V_As near the In$_{0.5}$Al$_{0.5}$As/In$_{0.5}$Ga$_{0.5}$As(001) interface, with the In$_{0.5}$Al$_{0.5}$As pseudomorphic, 6.6 Å deep in In$_{0.5}$Ga$_{0.5}$As from interface 1, site coordinated by 2 Ga and 2 In by HSE06 (remark: one site in one model; not converged with the cell's size; this method missed its lab check) → effective electron correlation energy, U_eff, of the defect in charge state 0 -0.09 eV, effective electron correlation energy, U_eff, of the defect in charge state -1 0.48 eV
substitutional N on an O site near the amorphous HfO$_{2}$/amorphous InGaZn$_{4}$O$_{7}$ interface, 3-coordinated site (all Hf) in amorphous HfO$_{2}$, 0.7 Å away from interface 2 by HISS (remark: one site in one model; includes a wider rearrangement of the stack; not converged with the cell's size; its depth differs with its charge; the same calculation in HSE06 missed its lab check) → effective electron correlation energy, U_eff, of the defect in charge state +2 0.31 eV
C on Si's site near the interface of nitrided SiO2 on the polar faces of 4H-SiC, defect 1.9 Å deep in amorphous SiO$_{2}$ from interface no. 2, nitridated SiO$_{2}$ on the C face of (000$\bar{1}$) 4H-SiC, at a site bound to 4 O by r²SCAN (remark: one site in one model; the same calculation in HSE06 missed its lab check) → effective electron correlation energy, U_eff, of the defect in charge state +1 0.31 eV
an O vacancy near the interface of HfO2 on Ge(001), 0.2 Å into the amorphous HfO2 from interface 2, the lower (001) face of Ge against HfO2, at a site bonded to 2 Ge + 1 Hf by HISS (remark: one site in one model; includes a wider rearrangement of the stack; the carrier is trapped on other atoms nearby; a lower structure may be missing; the same calculation in HSE06 missed its lab check) → effective electron correlation energy, U_eff, of the defect in charge state +1 -1.17 eV
interstitial O near the a-Al$_{2}$O$_{3}$/a-InGa$_{3}$Zn$_{2}$O$_{8}$ interface, 1.9 Å into the amorphous InGa3Zn2O8 from interface 1, bonded to 2 Ga + 1 Zn at charge +1, bonded to 1 Ga + 1 In + 1 Zn at charge -2 by HISS (remark: one site in one model; includes a wider rearrangement of the stack; the defect moves or rebonds away from this site; not converged with the cell's size; its depth differs with its charge; the same calculation in HSE06 missed its lab check) → effective electron correlation energy, U_eff, of the defect in charge state -1 -1.77 eV
self-trapped holes (a peroxide at charge +2) in amorphous In-Zn oxide (In:Zn = 5:1), localized within a few Å of a VBM O site, initial d(O–In) = 2.16, 2.16, 2.25, 2.49 Å by DD-PBE0 (remark: a learned potential made the glass; not checked against measurements, and a related check on crystals missed; a single hole may be bound too weakly; one site in one model) → effective correlation energy U -0.51 eV
V_P near the HfO$_{2}$/InP(001) interface with In termination, interface 1, upper (001) surface of InP, cation-terminated, adjoining HfO$_{2}$: site 8.0 Å within InP, bonded to 4 In by HSE06 (remark: one site in one model; not converged with the cell's size; this method missed its lab check) → effective electron correlation energy, U_eff, of the defect in charge state +2 -0.44 eV, effective electron correlation energy, U_eff, of the defect in charge state +1 1.17 eV, effective electron correlation energy, U_eff, of the defect in charge state 0 -0.23 eV
near-interface O interstitial in the m-HfO$_{2}$(001)/a-SiO$_{2}$ stack, host a-SiO$_{2}$, depth from interface 2: 5.4 Å, bonded neighbors: 2 Si at q = 0, 2 Si at q = -2 by HSE06 (remark: one site in one model; the defect moves or rebonds away from this site; not converged with the cell's size; this method missed its lab check) → effective electron correlation energy, U_eff, of the defect in charge state -1 -0.94 eV
interstitial O near the a-ZrO$_{2}$/a-Al$_{2}$O$_{3}$ interface, 0.2 Å from interface 2 inside amorphous Al$_{2}$O$_{3}$, coordinated by 1 Al + 1 O + 2 Zr in the 0 charge state and by 2 Al + 1 Zr in the -2 state by HISS (remark: one site in one model; the defect moves or rebonds away from this site; not converged with the cell's size; its depth differs with its charge; the same calculation in HSE06 missed its lab check) → effective electron correlation energy, U_eff, of the defect in charge state -1 -0.99 eV
silicon vacancy near the interface of HfO$_{2}$/SiO$_{2}$ on Si$_{0.75}$Ge$_{0.25}$(001) coherently strained to Si, Si$_{0.75}$Ge$_{0.25}$ side of interface 4, 1.6 Å in, lower Si$_{0.75}$Ge$_{0.25}$ (001) face against SiO$_{2}$, 4 Si first neighbours by TASK (remark: one site in one model; the defect moves or rebonds away from this site; includes a wider rearrangement of the stack; not converged with the cell's size; the same calculation in HSE06 missed its lab check) → effective electron correlation energy, U_eff, of the defect in charge state +1 -0.29 eV, effective electron correlation energy, U_eff, of the defect in charge state 0 0.99 eV
H_i in the interface region of Al$_{2}$O$_{3}$ on As-terminated GaAs(001), in GaAs, 1.0 Å from interface 2 (lower As-terminated GaAs(001) face/Al$_{2}$O$_{3}$), bonded to 1 As for q = +1 and 1 As for q = -1 by HISS (remark: one site in one model; the same calculation in HSE06 missed its lab check) → effective electron correlation energy, U_eff, of the defect in charge state 0 -0.83 eV
an O vacancy near the interface of Al2O3 on Si(001), 2.3 Å into the amorphous Al2O3 from interface 2, the lower (001) face of Si against Al2O3, at a site bonded to 3 Al by TASK (remark: one site in one model; includes a wider rearrangement of the stack; not converged with the cell's size; a lower structure may be missing; the same calculation in HSE06 missed its lab check) → effective electron correlation energy, U_eff, of the defect in charge state +1 0.04 eV
interstitial O atom close to the interface of amorphous HfO$_{2}$ with single-layer WS$_{2}$, 0.1 Å into the monolayer WS2 from interface 1, bonded to 1 S at charge 0, bonded to 1 H + 1 Hf at charge -2 by HISS (remark: one site in one model; the defect moves or rebonds away from this site; the same calculation in HSE06 missed its lab check) → effective electron correlation energy, U_eff, of the defect in charge state -1 -1.62 eV
an As vacancy near the interface of pseudomorphic In0.5Ga0.5P on GaAs(001), 4.9 Å into the GaAs from interface 1, at a site bonded to 4 Ga by TASK (remark: one site in one model; the same calculation in HSE06 missed its lab check) → effective electron correlation energy, U_eff, of the defect in charge state +2 -0.35 eV, effective electron correlation energy, U_eff, of the defect in charge state +1 1.10 eV, effective electron correlation energy, U_eff, of the defect in charge state 0 -0.06 eV
interstitial H atom near the interface of a GeO$_{2}$ layer on Ge(110), host a-GeO$_{2}$, depth from interface 2: 1.8 Å, bonded neighbors: 1 O at q = +1, 1 O at q = -1 by HSE06 (remark: one site in one model; the H stays a proton, with its electrons on the stack's own atoms; its depth differs with its charge; this method missed its lab check) → effective electron correlation energy, U_eff, of the defect in charge state 0 -0.42 eV
missing Al atom near the interface of an Al$_{2}$O$_{3}$ film on Al$_{0.25}$Ga$_{0.75}$N(0001), Al$_{0.25}$Ga$_{0.75}$N side of interface 2, the N-face (000$\bar{1}$) of Al$_{0.25}$Ga$_{0.75}$N facing Al$_{2}$O$_{3}$, 4.1 Å in, 4 N neighbours by TASK (remark: one site in one model; the defect moves or rebonds away from this site; a broken-symmetry spin state; the same calculation in HSE06 missed its lab check) → effective electron correlation energy, U_eff, of the defect in charge state +2 -0.51 eV, effective electron correlation energy, U_eff, of the defect in charge state +1 0.18 eV
interstitial O near the interface of amorphous Al2O3 on amorphous In3GaZn2O8, 6.2 Å into the amorphous In3GaZn2O8 from interface 2, bonded to 1 In + 2 O at charge +2, bonded to 2 In + 1 Zn at charge -2 by TASK (remark: one site in one model; the defect moves or rebonds away from this site; not converged with the cell's size; its depth differs with its charge; the same calculation in HSE06 missed its lab check) → effective electron correlation energy, U_eff, of the defect in charge state -1 -0.21 eV
interstitial O$_{2}$ in a-InGaZnO with In:Ga:Zn = 1:1:2, at a site beside a void where it rests at charge 0 as a triplet O2 molecule, with O bonded to Zn at 2.38 Å, Zn at 2.41 Å, and O bonded to no metal by HSE06 (remark: a learned potential made the glass; not checked against measurements, and a related check on crystals missed; one site in one model) → effective correlation energy U -0.14 eV
an As vacancy near the interface of pseudomorphic Al0.25Ga0.75As on GaAs(001), 7.8 Å into the Al0.25Ga0.75As from interface 2, at a site bonded to 1 Al + 3 Ga by HSE06 (remark: one site in one model; not converged with the cell's size; this method missed its lab check) → effective electron correlation energy, U_eff, of the defect in charge state -1 0.53 eV, effective electron correlation energy, U_eff, of the defect in charge state -2 -0.07 eV
an Al vacancy near the interface of SiO2 on the polar faces of Al0.25Ga0.75N, 5.8 Å into the Al0.25Ga0.75N from interface 1, the metal face, (0001), of Al0.25Ga0.75N against SiO2, at a site bonded to 4 N by HISS (remark: one site in one model; not converged with the cell's size; the same calculation in HSE06 missed its lab check) → effective electron correlation energy, U_eff, of the defect in charge state -1 0.40 eV
N on O's site in amorphous Ga-Zn oxide (Ga:Zn = 2:1), at an O site originally bonded to Ga at 1.83 Å, Ga at 1.84 Å, Zn at 2.02 Å by r²SCAN (remark: a learned potential made the glass; not checked against measurements, and a related check on crystals missed; a single hole may be bound too weakly; one site in one model) → effective correlation energy U 1.43 eV
interstitial oxygen close to the interface of o-Hf$_{0.5}$Zr$_{0.5}$O$_{2}$(100) with amorphous SiO$_{2}$, 0.4 Å into the orthorhombic Hf0.5Zr0.5O2 from interface 1, bonded to 1 Hf + 2 O at charge +2, bonded to 1 Hf + 1 Si + 1 Zr at charge -2 by HSE06 (remark: one site in one model; the defect moves or rebonds away from this site; this method missed its lab check) → effective electron correlation energy, U_eff, of the defect in charge state -1 -1.01 eV
oxygen vacancy (V_O) in the vicinity of the Si$_{4}$O$_{5}$N$_{2}$/Si(001) interface, 2-coordinated site (all Si) in amorphous Si$_{4}$O$_{5}$N$_{2}$, 4.7 Å away from interface 1 by HISS (remark: one site in one model; the defect moves or rebonds away from this site; its rebonding leaves an atom further out short of a bond; not converged with the cell's size; the same calculation in HSE06 missed its lab check) → effective electron correlation energy, U_eff, of the defect in charge state +1 0.93 eV
Si monovacancy near the interface between Si$_{2}$N$_{2}$O and Si(001), 3.5 Å into the Si from interface 2, at a site bonded to 4 Si by HISS (remark: one site in one model; a nearby site is lower; a lower state of another sort isn't counted; includes a wider rearrangement of the stack; the carrier is trapped on other atoms nearby; not converged with the cell's size; the same calculation in HSE06 missed its lab check) → effective electron correlation energy, U_eff, of the defect in charge state -1 0.28 eV